crystal	case	functional	remark	NQCC C_Q for ¹⁷O [MHz]	EFG asymmetry parameter η
a-InGaZnO4 obtained at a quenching rate of 3 K ps⁻¹	O atom (bonded to 1 In and 2 Ga; 3.56 Å from the defect) at interstitial H (charge -1; as a hydroxyl; nearest metals Ga at 2.4 Å, In at 2.6 Å, Ga at 2.7 Å, Ga at 2.9 Å and Zn at 3.1 Å)	r²SCAN	such values missed their lab check; a learned potential made the glass; metals trap two of the electrons, and in HSE06 such forms are almost never as stable as charge +1	5.60	0.56